Calculated properties

Task: estimate the r2SCAN+U result for rubidium dititanate (Rb$_{2}$Ti$_{2}$O$_{5}$) (space group #12).
Answer: calculated smallest direct band-gap energy E$_{g}$,dir 4.10 eV